{"formula": "BaBiTeO6", "sg": "P312", "xc": "DFT-r2SCAN", "average volume per atom [Å³/atom]": 17.1}